Cu2VZn (Pmmm) was studied in r²SCAN, where its calculated density equals 8.14 g cm⁻³, its energy relative to competing phases equals 18 meV atom⁻¹, its cohesive energy (E_coh) equals 3.53 eV atom⁻¹ and its DOS at the Fermi level equals 0.51 per eV per atom.

Fe7IrO12 (R3) was studied in r2SCAN+U, where its calculated density equals 6.27 g cm⁻³ and its energy relative to competing phases equals 43 meV atom⁻¹.

O4SiTa (P1) was studied in r²SCAN, where its calculated density equals 5.45 g cm⁻³ and its energy relative to competing phases equals 61 meV atom⁻¹.

Experiment gives FeCo (phase not stated) a density of 8.3 g/cm³ (Permendur, nominal 50% Co). FeCo (R-3m) was studied in r²SCAN, where its calculated density equals 8.24 g cm⁻³, its energy relative to competing phases equals 229 meV atom⁻¹, its cohesive energy (E_coh) equals 4.69 eV atom⁻¹ and its DOS at the Fermi level equals 0.58 per eV per atom.